Calculated properties

tetragonal ordered Cr2Ga0.5Al0.5 [P4/mmm, tetragonal]
functional: r²SCAN
elastic modulus c11: 226 GPa
elastic modulus c12: 67.5 GPa
elastic modulus c13: 47.9 GPa
elastic modulus c33: 182 GPa
elastic modulus c44: 134 GPa
elastic modulus c66: 135 GPa

monoclinic Ag2Ba3Si2 [C2/m, monoclinic]
functional: r²SCAN
elastic modulus c44: 15.7 GPa
elastic modulus c55: 17.2 GPa
elastic modulus c66: 14.0 GPa
elastic modulus c15: 4.3 GPa
elastic modulus c25: 5.4 GPa
elastic modulus c35: 8.2 GPa

YRhCu [Cmcm]
functional: r²SCAN
elastic modulus c11: 170 GPa
elastic modulus c12: 96.2 GPa
elastic modulus c13: 107 GPa
elastic modulus c22: 174 GPa
elastic modulus c23: 85.7 GPa
elastic modulus c33: 158 GPa

Sn2SeS3 [R-3m]
functional: r2SCAN+rVV10
elastic modulus c11: 128 GPa
elastic modulus c12: 31.8 GPa
elastic modulus c13: 10.5 GPa
elastic modulus c33: 27.5 GPa
elastic modulus c44: 8.0 GPa
elastic modulus c14: 3.3 GPa

monoclinic Ti4Ba2O9F2 [C2/m, monoclinic]
functional: r²SCAN
elastic modulus c46: 9.5 GPa

monoclinic C18H32CdN6O8 [C2, monoclinic]
functional: r2SCAN+rVV10
elastic modulus c44: 4.7 GPa
elastic modulus c55: 7.0 GPa
elastic modulus c66: 7.9 GPa
elastic modulus c15: -3.8 GPa
elastic modulus c25: 2.2 GPa
elastic modulus c35: 6.9 GPa

monoclinic Ag3GeF9 [C2/c, monoclinic]
functional: r²SCAN
elastic modulus c46: 2.3 GPa

orthorhombic Ru3ScB4 [Cmcm, orthorhombic]
functional: r²SCAN
elastic modulus c44: 142 GPa
elastic modulus c55: 138 GPa
elastic modulus c66: 204 GPa